{"formula": "the reaction C2H6* → 2 CH3* on Si-terminated tetragonal MoSi2(112)", "xc": "harmonic transition-state theory on RPBE//rev-vdW-DF2", "lg(k_rev/s⁻¹) at 300 °C, site-normalised, unit coverages": -14.3, "log10 of the fraction of gas-phase collisions with the surface that lead to reaction at 300 °C": -19.9}
{"formula": "the reaction CH3OH* + O* → CH3O* + OH* on Mo(321)", "xc": "harmonic transition-state theory on RPBE//rev-vdW-DF2", "remark": "no saddle was found on the path", "lg(k_rev/s⁻¹) at 300 °C, site-normalised, unit coverages": 2.6}
{"formula": "the reaction TiBr3* → TiBr2* + Br* on Si-terminated C49-TiSi2(021) (axes a < c < b)", "xc": "harmonic transition-state theory on r2SCAN+rVV10//rev-vdW-DF2", "remark": "the same calculation in rev-vdW-DF2 missed its lab check on barriers", "lg(k_rev/s⁻¹) at 300 °C, site-normalised, unit coverages": 5.2}
{"formula": "the reaction CH2C(C)CH* → CH2CC* + CH* on Ru(0001) precovered with 3.9 CN per nm²", "case": "1.02 nm² cell", "xc": "harmonic transition-state theory on RPBE//rev-vdW-DF2", "remark": "the layer rearranges into a higher form than its reference, and a lower one may exist", "lg(k_rev/s⁻¹) at 300 °C, site-normalised, unit coverages": 5.8}